Calculated properties

ordered CoGe$_{0.25}$Si$_{0.75}$ [R3, no. 146] / optB88-vdW / calculated occupied-unoccupied gap: 0.000 eV
Pb2SSe [R-3m], P substituting for S, 25% P / vdW-DF-C09 / calculated occupied-unoccupied gap: 0.000 eV